Computed values

Crystal, Space group, System, Theory, Remark, Surface energy [J/m2]
tetragonal Cr3Pd2, #139, "(110) face, 3.9 Å thin film", MS-B86bl, doubtful: it includes the strain energy of another functional's geometry, 2.04
orthorhombic Rb2PdCl3I, #38, "(110) face, 6.2 Å thin film", PET-OMat-S (machine-learned potential), -, 0.13
orthorhombic Mg3S2Se, #71, "(100) face, 9.3 Å thin film", WC, doubtful: it includes the strain energy of another functional's geometry, 0.97
monoclinic Rh6CoPt2, #12, "(100) face, 21.6 Å thin film", r²SCAN, -, 2.61
tetragonal BaLaNiRuO6, #82, "(100) face, 11.1 Å thin film", PET-OMat-S (machine-learned potential), -, 0.90
WCo3, Pmmn, "(100) surface, 4.0 Å film", PBEsol, -, 2.99
hexagonal La2Cu6P3, #189, "(10-10) face, 6.2 Å thin film", BEEF-vdW, doubtful: it includes the strain energy of another functional's geometry, 1.04
TaNbVW, F-43m, "(110) surface, 6.7 Å film", PBEsol, -, 2.81
orthorhombic dihafnium nitride, #58, "(010) face, 8.2 Å thin film", r2SCAN+D3(BJ)+SOC, doubtful: it includes the strain energy of another functional's geometry, 2.98
orthorhombic Ti3MoCo2Si3, #38, "(010) face, 5.4 Å thin film", SevenNet-l3i5 (machine-learned potential), -, 2.37
TaNbMo2, Cmm2, "(010) surface, 4.6 Å film", r²SCAN, -, 2.71
Cd2OS, Cmc21, "(110) surface, 7.0 Å film", HSE06, "doubtful: the cells may differ in a second way, such as a distortion that only some of them made, so their differences needn't come from the stated change", 0.31